We ran DFT-PBEsol on tetragonal ScZrTiTaO₈ (space group I4̄, no. 82) (remark: doubtful: it includes the strain energy of another functional's geometry) and found that its ΔE_mix vs. I4̄ ScTi₂TaO₈ and I4̄ ScZr₂TaO₈ is 13.04 meV atom⁻¹.